When rhombohedral Bi$_{2}$SbTeI in R3m is calculated with rev-vdW-DF2, the magnetic moment is 0.00 μB/atom.

When hexagonal CrNbN$_{2}$ in P6$_{3}$/mmc is calculated with DFT (r2SCAN), the magnetic moment is 0.00 μB/atom.